First-principles data

| crystal | system | theory | remark | theoretical ΔE_g (undoped host, same hole density, jellium background) [eV] |
|---|---|---|---|---|
| Ge (Fd-3m) with V on 0.781% of the Ge sites (3.4×10²⁰ cm⁻³) | periodic array of neutral dopants, at the undoped r2SCAN lattice, no spin-orbit coupling, conduction band edge taken at L | TASK on r²SCAN geometries | the same calculation in HSE06 missed its lab check; the band edge that is followed isn't the host's outermost in this method | 0.004 |